Within PBE, zinc tin nitride (space group P3m1, no. 156) (remark: without LO-TO splitting) is found to have a highest Γ-point phonon frequency of 600 cm⁻¹.